Calculated properties

ordered Mg0.8Zn0.2S0.8Se0.2 [P1, No. 1] by PET-OMat-S (machine-learned potential) -> energy of formation -1.3 eV per atom
Ca2RuAuO6 [R3, No. 146] by MACE-MPA-0 (machine-learned potential) -> energy of formation -1.6 eV per atom
ScPd5Sb [P4/mmm] by r²SCAN -> energy of formation -0.7 eV per atom
Ta2SnS2Se4 [P3m1, No. 156] by HSE06+D3(BJ) (remark: doubtful: it includes the strain energy of another functional's geometry) -> energy of formation -0.7 eV per atom
Cs2NaNbOBr5 [I4mm, No. 107] by PBEsol -> energy of formation -1.7 eV per atom
CaCu2Al [R-3m, No. 166] by LDA -> energy of formation -0.3 eV per atom
NbTiN [P4/nmm, No. 129] by PBEsol -> energy of formation -1.0 eV per atom
CsNa2PO4 [I-42m, No. 121] by HSE06 -> energy of formation -2.3 eV per atom
AgCu [P4/mmm, No. 123] by WC -> energy of formation 0.1 eV per atom
Pt7Ge4 [Imm2, No. 44] by MACE-MPA-0 (machine-learned potential) -> energy of formation -0.3 eV per atom
Ba5Sb2OTe [P4/mmm, No. 123] by MACE-MPA-0 (machine-learned potential) -> energy of formation -1.6 eV per atom
Ti4C2PSe [P-6m2, No. 187] by HSE06 -> energy of formation -1.2 eV per atom
YScGa2N4 [I-4m2, No. 119] by HSE06 -> energy of formation -1.0 eV per atom
ordered Cs0.5K0.5CdAs [P3m1, No. 156] by PET-OMat-S+D3(BJ) (machine-learned potential) -> energy of formation -0.3 eV per atom
Ca2MnI6 [R-3, No. 148] by BEEF-vdW -> energy of formation -1.5 eV per atom
V8Ni [I4/mmm, No. 139] by HSE06 (remark: doubtful: it includes the strain energy of another functional's geometry) -> energy of formation -0.1 eV per atom